Computed values

compound & case & theory & remark & result \\
\hline
interstitial hydrogen near the interface between SiO$_2$ and Si(110) & 0.0 Å into Si from interface 2, 1 O bond(s) at q = +1, 1 Si bond(s) at q = -1 & HSE06 & one site in one model; its depth differs with its charge; this method missed its lab check & +1/-1 CTL with respect to the VBM of Si 0.88 eV; (+1/-1) charge transition level below the CBM of Si 0.25 eV; E(+1/-1) − E$_V$, with E$_V$ of amorphous SiO$_2$ 4.48 eV; energy from the +1/-1 transition level up to the amorphous SiO$_2$ CBM 3.00 eV \\
V_O defect in the interface region of Si$_4$O$_5$N$_2$ on Si(001) & z = 4.3 Å into a-Si$_4$O$_5$N$_2$ (z = 0 at interface 1), bonding neighbors: 2 Si & TASK & one site in one model; one charge is only metastable; the same calculation in HSE06 missed its lab check & +2/+1 CTL with respect to the VBM of Si -0.52 eV; +2/0 CTL with respect to the VBM of Si -1.58 eV; +1/0 CTL with respect to the VBM of Si -2.64 eV \\
O vacancy near an interface of the HfO$_2$/SiO$_2$/Si(001) stack & in the a-HfO$_2$ film, 4.5 Å past its first interface with SiO$_2$ (interface 2 of the stack), site's bonded neighbours: 3 Hf & HISS & one site in one model; a metastable level in HSE06; the glass itself may hold the carrier; a nearby site is lower; a lower state of another sort isn't counted; not converged with the cell's size; the same calculation in HSE06 missed its lab check & +1/0 CTL with respect to the VBM of Si 1.30 eV \\
V_N defect in the interface region of Si$_3$N$_4$ on Si(111) & z = 2.2 Å into a-Si$_3$N$_4$ (z = 0 at interface 2), bonding neighbors: 3 Si & r²SCAN & one site in one model; one charge is only metastable; the same calculation in HSE06 missed its lab check & 0/-1 CTL with respect to the VBM of Si -0.62 eV \\